crystal & case & functional & lattice constant a [Å] & b-axis length [Å] & mean distance to the closest neighbouring atom [Å] & vertical height h between the lowest and highest atoms [Å] \\
\hline
PdTe & (11-20)-oriented film, ≈10-Å-thick layer & DFT-PBEsol & 5.612 & 7.202 & 2.686 & 8.258 \\